Within r²SCAN-L, orthorhombic TaVGa [Imma] (biaxially strained by -1% in the (100) plane) is found to have an electronic density of states near the Fermi level (within about 0.2 eV) of 0.709 states/eV per atom. Within hybrid DFT (HSE06), cubic Zr2WAu [Fm-3m] is found to have an electronic density of states near the Fermi level (within about 0.2 eV) of 0.764 states/eV per atom, an average Fermi velocity of 3.848 10⁵ m/s, a G_H of 57.47 GPa, a Hill-averaged Young's modulus of 154.4 GPa, an elastic stiffness constant C11 of 226.2 GPa and an elastic stiffness constant C12 of 132.8 GPa. rhombohedral titanium diselenide [R-3m] was studied in optB88-vdW, where its electronic density of states near the Fermi level (within about 0.2 eV) equals 0.312 states/eV per atom and its average Fermi velocity equals 3.609 10⁵ m/s. Within DFT (LDA), orthorhombic BaAgAl2Si [Imm2] (keeping the BaMgAl2Si lattice) is found to have an electronic density of states near the Fermi level (within about 0.2 eV) of 0.322 states/eV per atom. Within DFT-PBEsol, orthorhombic Ba2Au3Pb [Pmm2] (keeping the Ba2Au3Ge lattice) is found to have an electronic density of states near the Fermi level (within about 0.2 eV) of 0.605 states/eV per atom. Within DFT-PBEsol, cubic MgTiCuPt [F-43m] is found to have an electronic density of states near the Fermi level (within about 0.2 eV) of 0.798 states/eV per atom, an average Fermi velocity of 3.134 10⁵ m/s, a G_H of 51.47 GPa, a Hill-averaged Young's modulus of 138.0 GPa, an orientationally averaged unscreened plasma frequency of 3.924 eV and an orientation-averaged ρλ product of 10.74 10⁻¹⁶ Ω m². Within DFT (r2SCAN), tetragonal LaZn5P [P4/mmm] (keeping the LaPd5P lattice) is found to have an electronic density of states near the Fermi level (within about 0.2 eV) of 0.516 states/eV per atom. Within HSEsol, orthorhombic RaCu2Cl6 [Immm] (keeping the RaAg2Cl6 lattice) (remark: doubtful: it relaxed to a cell whose proportions differ from the given one's by over 8%) is found to have an electronic density of states near the Fermi level (within about 0.2 eV) of 0.172 states/eV per atom. tetragonal CaAu3B [P4mm] was studied in r²SCAN+rVV10, where its electronic density of states near the Fermi level (within about 0.2 eV) equals 0.237 states/eV per atom. tetragonal Sr2TiNbO6 [I4/m] (+3% [110] uniaxial strain, lateral dimensions fixed) was studied in AM05, where its electronic density of states near the Fermi level (within about 0.2 eV) equals 0.217 states/eV per atom. Within AM05, tetragonal Mn2AlSi [I4mm] is found to have an electronic density of states near the Fermi level (within about 0.2 eV) of 0.585 states/eV per atom and an average Fermi velocity of 2.099 10⁵ m/s. tetragonal TiAu2 [I4/mmm] was studied in PBEsol+SOC, where its electronic density of states near the Fermi level (within about 0.2 eV) equals 0.637 states/eV per atom, its max. atomic spin moment m_s equals 0.244 μ_B and its maximum absolute m_orb over all atomic sites equals 0.046 μ_B. tetragonal RuCuAl [P4/nmm] (keeping the FeCuAl lattice) was studied in SCAN, where its electronic density of states near the Fermi level (within about 0.2 eV) equals 0.714 states/eV per atom. cubic ordered Mg0.5Zn0.5Ag [Fm-3m] was studied in hybrid DFT (HSE06), where its electronic density of states near the Fermi level (within about 0.2 eV) equals 0.229 states/eV per atom and its average Fermi velocity equals 15.20 10⁵ m/s. rhombohedral Ti2AlN [R-3m] was studied in DFT-PBEsol, where its electronic density of states near the Fermi level (within about 0.2 eV) equals 0.460 states/eV per atom, its average Fermi velocity equals 3.276 10⁵ m/s, its orientationally averaged unscreened plasma frequency equals 3.574 eV, its ab-plane unscreened plasma frequency equals 3.506 eV, its unscreened plasma frequency along c equals 3.706 eV and its orientation-averaged ρλ product equals 15.61 10⁻¹⁶ Ω m². C54 TiGe2 [Fddd] was studied in LDA (VWN), where its electronic density of states near the Fermi level (within about 0.2 eV) equals 0.374 states/eV per atom. Within rev-vdW-DF2, hexagonal WPd3 [P63/mmc] is found to have an electronic density of states near the Fermi level (within about 0.2 eV) of 0.792 states/eV per atom. Within optB88-vdW, trigonal Mo6N [P-31m] is found to have an electronic density of states near the Fermi level (within about 0.2 eV) of 0.903 states/eV per atom. Within MS-PBEl, trigonal Nb4Ta3Mo2 [P-3m1] is found to have an electronic density of states near the Fermi level (within about 0.2 eV) of 1.025 states/eV per atom. tetragonal Sc3MgAg2 [P4/mmm] was studied in hybrid DFT (HSE06), where its electronic density of states near the Fermi level (within about 0.2 eV) equals 0.591 states/eV per atom, its G_H equals 34.60 GPa, its Hill-averaged Young's modulus equals 88.43 GPa, its elastic stiffness constant C11 equals 104.3 GPa, its elastic stiffness constant C12 equals 54.37 GPa and its elastic stiffness constant C13 equals 54.88 GPa. tetragonal niobium trialuminide [P4/mmm] was studied in r²SCAN+rVV10, where its electronic density of states near the Fermi level (within about 0.2 eV) equals 0.419 states/eV per atom and its average Fermi velocity equals 5.960 10⁵ m/s. rhombohedral NbSn2S6 [R-3] was studied in rVV10, where its electronic density of states near the Fermi level (within about 0.2 eV) equals 0.308 states/eV per atom, its G_H equals 19.91 GPa, its Hill-averaged Young's modulus equals 50.64 GPa, its elastic stiffness constant C11 equals 111.6 GPa, its elastic stiffness constant C12 equals 34.56 GPa and its elastic stiffness constant C13 equals 17.69 GPa. tetragonal Ta2Ga [I4/mmm] was studied in DFT (r2SCAN), where its electronic density of states near the Fermi level (within about 0.2 eV) equals 0.766 states/eV per atom, its average Fermi velocity equals 3.250 10⁵ m/s, its orientationally averaged unscreened plasma frequency equals 3.927 eV, its ab-plane unscreened plasma frequency equals 3.745 eV, its unscreened plasma frequency along c equals 4.266 eV and its orientation-averaged ρλ product equals 12.07 10⁻¹⁶ Ω m². Within vdW-DF, trigonal Ru3IrNi2 [P3m1] is found to have an electronic density of states near the Fermi level (within about 0.2 eV) of 1.441 states/eV per atom. Within DFT (r2SCAN), tetragonal CoNi2Cd3 [P4/mmm] is found to have an electronic density of states near the Fermi level (within about 0.2 eV) of 0.584 states/eV per atom. Within LDA (VWN), hexagonal TiNiCuAl [P-6m2] (keeping the ZrNiCuAl lattice) is found to have an electronic density of states near the Fermi level (within about 0.2 eV) of 0.731 states/eV per atom. Within hybrid DFT (HSE06), trigonal PtSi4C4Sn [P3m1] (biaxially strained by +1.5% in the (11-20) plane) is found to have an electronic density of states near the Fermi level (within about 0.2 eV) of 0.130 states/eV per atom, an energy relative to the unstrained structure of 7.082 meV per atom and an avg. in-plane stress (+ = tension) of 5.754 GPa. Within N12, cubic Ti6InBi [Pm-3] is found to have an electronic density of states near the Fermi level (within about 0.2 eV) of 1.617 states/eV per atom. HfPb [Cmcm] was studied in hybrid DFT (HSE06), where its electronic density of states near the Fermi level (within about 0.2 eV) equals 0.422 states/eV per atom and its average Fermi velocity equals 3.923 10⁵ m/s. Within HISS+SOC, A15 niobium-germanium (uniaxial [001] strain of +1.5%) is found to have an electronic density of states near the Fermi level (within about 0.2 eV) of 0.799 states/eV per atom. Within r²SCAN+SOC, cubic Ir3In [Pm-3m] (keeping the Pt3In lattice) is found to have an electronic density of states near the Fermi level (within about 0.2 eV) of 0.984 states/eV per atom. Mg3CuAl3Ge2 [P-62m] was studied in optB88-vdW, where its electronic density of states near the Fermi level (within about 0.2 eV) equals 0.296 states/eV per atom.